Q: What does PBEsol+SOC give for cubic CoPdSi (F-43m, No. 216) (lattice parameters set to IrPdSi values)?
A: The net magnetic moment is 0.04 μB per atom.

Task: estimate the vdW-DF3-opt1 result for monoclinic ordered Cs1.5Rb0.5CuAs (Pm, No. 6).
Answer: hole mass (harmonic mean over directions) 1.030 m_e